Calculated properties

formula	space group	theory	bulk modulus [GPa]
La4Rh7Bi6	Im-3m	r2SCAN meta-GGA	104